formula  space group  theory  result
CrTi2O5  Cmcm  r²SCAN+U  maximum local moment m<sub>max</sub> 2.46 μB; magnetization 0.51 T; E(lowest non-FM order) − E(FM) 14 meV per magnetic atom
MnHfTaO<sub>6</sub>  P4<sub>2</sub>nm, tetragonal  PBE  density ρ 7.91 g/cm3; E<sub>hull</sub> (compound itself excluded from the hull) 47 meV per atom; cohesive energy of the solid 6.80 eV per atom
Cs3Ac2Cl9  R3m  PBE  density ρ 3.31 g/cm3; E<sub>hull</sub> (compound itself excluded from the hull) 87 meV per atom; cohesive energy of the solid 3.86 eV per atom
La2MgSb4  I-4m2  r²SCAN  magnetic moment per atom 0.0 μ_B/atom